{"formula": "KNa2BP2", "sg": "C2/m", "xc": "r2SCANh", "V/N [Å³ per atom]": 25.4}
{"formula": "δ-HfN", "case": "wavelength: 633, thickness: 10", "xc": "r2SCAN, for the best-conducting or the mean polarisation", "lowest plasmon energy (best-conducting or mean polarization) [eV]": 3.57}